* InGaZnO4 (amorphous, quench rate = 3 K/ps), O atom (bonded to 2 In, 1 Ga and 1 Zn; 3.27 Å from the defect) at interstitial H (charge +1; as a hydroxyl; nearest metals Ga at 2.5 Å, Ga at 2.6 Å, In at 2.6 Å, In at 2.7 Å and In at 2.7 Å): r²SCAN (remark: not checked against measurements; a learned potential made the glass; without the cell's charged background, about 0.2 eV higher per unit of positive charge; with the core hole its sign may differ) initial-state O 1s core-level shift (CLS) from the mean O binding energy in the defect-free film 0.54 eV, defect-induced initial-state shift in the O 1s binding energy of the same atom 0.06 eV